[r2SCAN+rVV10] C10H8AgN3O2 in #13: elastic constant (C44) = 3.4 GPa, elastic constant (C55) = 12.0 GPa, elastic constant (C66) = 3.0 GPa, elastic constant (C15) = 0.0 GPa, elastic constant (C25) = 3.4 GPa, elastic constant (C35) = 34.8 GPa
[r2SCAN+rVV10] CsSbBr4 in P21/c: mean Bader charge (Cs) = 0.86 e, mean Bader charge (Sb) = 1.40 e, mean Bader charge (Br) = -0.57 e
[r2SCAN+rVV10] HfTa2Se6 in #12: states at the Fermi level = 0.51 per eV per atom
[DFT-r2SCAN] Sc5Hf3N8 in #166: absorption of a small sphere in water (400 to 700 nm) = 33 μm²/μm³, absorption of a small sphere in water (700 to 1350 nm) = 7.5 μm²/μm³
[DFT-r2SCAN] MnRh5In4 in #123: field gradient Vzz (Mn) = 0.81 ×10²¹ V/m², field gradient's asymmetry (Mn) = 0.00, quadrupole coupling size (Mn) = 6.43 MHz, highest NQR line (Mn) = 1.93 MHz
[r2SCAN+U+rVV10] FeIrCl6 in P-31c: mean Bader basin volume (Fe) = 9.2 Å³, mean Bader basin volume (Ir) = 14.6 Å³, mean Bader basin volume (Cl) = 25.8 Å³
[DFT-r2SCAN] La6CO2N2 in C2/m: field gradient Vzz (C) = 0.31 ×10²¹ V/m², field gradient's asymmetry (C) = 0.48, field gradient Vzz (O) = -0.36 ×10²¹ V/m², field gradient's asymmetry (O) = 0.25, quadrupole coupling size (O) = 0.221 MHz, highest NQR line (O) = 0.066 MHz
[DFT-r2SCAN] Li8AmO6 in #148: formation energy = -2.19 eV/atom
[r2SCAN+rVV10] RhAu2Bi8 in C2/m: width of hyperbolic range = 0.00 eV, mean interband ε2 from 800 to 2500 nm = 57
[r2SCAN+U] TlAg2CrF8 in #10: electron mass (at 3° from [101]) = 0.52 m_e, electron mass (along b) = 0.80 m_e, electron mass (along [10−1]) = 1.0 m_e
[DFT-r2SCAN] Sc4Co2Pd in #166 (remark: metallic, and in good metals electrons carry most of the heat): bulk over shear modulus = 2.02, longitudinal sound speed = 5.06 km/s, transverse sound speed = 2.76 km/s, mean sound speed = 3.08 km/s, Debye temperature = 352 K, minimum lattice thermal conductivity = 0.86 W/(m K)
[DFT-HSE06] Fr4NpO5 in #79: calculated band gap = 3.56 eV
[DFT-r2SCAN] Sr4CuAgN2 in #38: interband ε2 (3 eV) = 6.1, interband ε2 (5 eV) = 2.8
[DFT-HSE06] Ba2ThIrO6 in #225: calculated least direct gap = 1.51 eV
[r2SCAN+rVV10 shifted to the HSE06 gap] C7H4N4O3Zn in P21/c: onset of direct absorption at 1 per μm = 4.64 eV, calculated onset above band gap = 0.07 eV, onset of direct absorption at 10 per μm = 4.76 eV, direct absorption at 589 nm = 0.00 per μm, efficiency of an ideal solar cell 0.5 μm thick by direct absorption = 0.0 %
[DFT-r2SCAN] FeSn in #12: formation energy = 0.14 eV/atom
[r2SCAN+U shifted to the HSE06 gap] CsK2Fe3(P2O7)2Cl in #2: refractive index at 589 nm (at 6° from b) = 1.64, refractive index at 589 nm (nearly perpendicular to the ab plane) = 1.66, refractive index at 589 nm (at 5° from a) = 1.68
[DFT-r2SCAN] VWMnCo9 in #160: states at the Fermi level = 0.75 per eV per atom
[DFT-r2SCAN] Ta3Be2 in #127: permittivity at 633 nm (ε1) = -3.2, permittivity at 633 nm (ε2) = 13
[r2SCAN+U+rVV10] RbMnInCl4 in #11: calculated band gap = 2.96 eV
[DFT-r2SCAN] Li8PbO6 in #148: electron density of states mass = 0.75 m_e, effective density of conduction states at 300 K = 1.6e+19 per cm³, distance to the next conduction band = 4.60 eV, hole mass = 2.5 m_e, hole density of states mass = 10 m_e, effective density of valence states at 300 K = 8e+20 per cm³
[r2SCAN+rVV10 shifted to the HSE06 gap] C20H15N3O2 in #2: onset of direct absorption at 1 per μm = 3.29 eV, calculated onset above band gap = 0.03 eV, onset of direct absorption at 10 per μm = 3.66 eV, direct absorption at 589 nm = 0.00 per μm, efficiency of an ideal solar cell 0.5 μm thick by direct absorption = 2.1 %
[DFT-r2SCAN] LuPtSi in #62: electrons per atom (filled shells, Lu 5d) = 2.2, band centre from the Fermi level (filled shells, Lu 5d) = -3.33 eV, electrons per atom (filled shells, Lu 4f) = 14, band centre from the Fermi level (filled shells, Lu 4f) = -4.86 eV, electrons per atom (filled shells, Pt 5d) = 8.9, band centre from the Fermi level (filled shells, Pt 5d) = -4.23 eV
[r2SCAN+rVV10] KI4 in P1: states at Fermi level with spin-orbit coupling = 0.16 per eV per atom
[DFT-r2SCAN] Nb4CoGa in #124: colour CIELAB (L*) = 81, colour CIELAB (a*) = 2, colour CIELAB (b*) = 3, colour CIELAB (C*) = 4
[DFT-r2SCAN] Sr5Pt2Ga5 in #12: absorption of a small sphere in water (400 to 700 nm) = 35 μm²/μm³, absorption of a small sphere in water (700 to 1350 nm) = 6.7 μm²/μm³
[r2SCAN shifted to the HSE06 gap] rhombohedral Ba2BiSbO6: refractive index at long wavelengths = 2.15, electronic permittivity = 4.63, refractive index at 589 nm = 2.23, birefringence at long wavelengths = 0.026, birefringence at 589 nm = 0.029, Abbe number = 19
[DFT-r2SCAN] Y4PtZn3 in P4/mmm: unscreened plasma energy of free electrons = 3.85 eV, least unscreened plasma energy over polarisations = 3.02 eV, lowest plasmon = 12.38 eV, plasmonic quality −ε1/ε2 at 633 nm = 0.10, sunlight absorbed by an opaque piece = 45 %, daylight through a 10 nm film = 33 %
[DFT-r2SCAN] Sr2Pd4GaAs3 in #115: plasma frequency = 4.29 eV, rms Fermi velocity = 4.90 ×10⁵ m/s, resistivity times mean free path = 13.9 ×10⁻¹⁶ Ω m², lowest plasma frequency = 3.20 eV, highest plasma frequency = 4.75 eV, resistivity times mean free path along best axis = 11.4 ×10⁻¹⁶ Ω m²
[DFT-r2SCAN] Mn4Co3Rh in #139: magnetic moment = 2.04 μB/atom
[DFT-r2SCAN] Ba4PtGa4 in P42/nmc: mean Bader charge (Ba) = 1.08 e, mean Bader charge (Pt) = -1.43 e, mean Bader charge (Ga) = -0.72 e
[DFT-r2SCAN] WNi5Ir6 in #71: mean Bader basin volume (W) = 11.7 Å³, mean Bader basin volume (Ni) = 9.7 Å³, mean Bader basin volume (Ir) = 15.7 Å³